Computed values

According to transition-state theory on HSE06-D3(BJ)//r2SCAN+rVV10, tricarbonyl(1,3-cyclohexadiene)ruthenium adsorbed on a full inhibitor layer of (dimethylamino)trimethylsilane (bound by SiMe3(NMe2) + H* → SiC3H9* + C2H7N; 2.8 per nm²), less one molecule per cell, on amorphous SiO2 with 4.1×10¹⁴ OH/cm² (1.45 nm² cell, gas at 10 Pa) (remark: not checked against measurements; one patch of a glass that a learned potential made; the slab has a lower form; with estimated vibrations) has a log10 of the equilibrium fractional coverage by the intact molecule, ignoring reactions (250 °C) of -7.9.